Computed values

r2SCAN+rVV10 on rescaled r2SCAN geometries predicts that the bound B–vacancy pair, with the vacancy on the Al site, in tetragonal TiAl [P4/mmm, #123] (boron with 8 Ti and 4 Al in its coordination shell) (remark: not checked against measurements; run without spin, though r2SCAN would give the crystal moments) has a binding energy of interstitial B to the vacancy (positive if they attract, without zero-point energy) of 1.46 eV and a binding energy of interstitial B to the vacancy (positive if they attract, with zero-point energy from r2SCAN) of 1.55 eV.